Calculated properties

Task: estimate the rev-vdW-DF2 result for Mo3SnTe8 (Pmm2) (applied [100]–[001] shear of +2.25%).
Answer: theoretical energy gap 0.0 eV

Q: What does GGA-PBEsol give for NaSr2AsI2 (P-6m2)?
A: The effective mass of electrons is 0.20 m₀.

Q: What does MACE-MPA-0 (machine-learned potential) give for TiMoRu3Ir3 (P4mm)?
A: The incompressibility is 299 GPa.

Q: What does PET-OMat-S (machine-learned potential) give for CrMnPt2Cd2 (Pm)?
A: The incompressibility is 108 GPa.

Q: What does HSE06@PBE give for an atomically thin sheet of ZrSSe (under an in-plane biaxial strain of +1%)?
A: The theoretical energy gap is 1.7 eV.

Q: What does GW (G0W0 from PBE) give for h-MgO (uniaxial strain ε = +2.25% along [0001])?
A: The theoretical energy gap is 5.3 eV.
When unstrained MgO (rock-salt, Fm-3m) is measured, the band gap is 8.0 eV (approximate value).

Q: What does GGA-PBE give for PdCo3 (P-6m2)?
A: The ρ is 9.660 g/cm³, the mean nearest-neighbour distance is 2.493 Å, the length of lattice vector a is 2.607 Å, the lattice parameter c is 8.269 Å and the average nearest-neighbor distance at the 12-coordinate Pd site is 2.635 Å.

Q: What does r2SCAN+D3(BJ) give for GaN (P-6m2)?
A: The N(E) within ~0.2 eV of E_F is 0.214 states/eV per atom and the avg. Fermi velocity v_F is 5.075 10⁵ m/s.

Q: What does PET-OMat-S (machine-learned potential) give for MgMn2S4 (Fd-3m) (-3% uniaxial strain along [110])?
A: The atomic volume is 20 Å³/atom.

Task: estimate the PBE+D3(BJ) result for Sn2TiS3Se3 (P3m1).
Answer: ρ 5.060 g/cm³, mean nearest-neighbour distance 2.576 Å, length of lattice vector a 3.657 Å and average nearest-neighbor distance at the 6-coordinate Sn site 2.628 Å

Task: estimate the HSE06@PBE result for Zn4SSeTe2 (P3m1).
Answer: theoretical energy gap 1.3 eV

Q: What does GGA-PBEsol give for W3Mn3B4 (Amm2)?
A: The net magnetic moment μ is 0.5 Bohr magnetons per atom.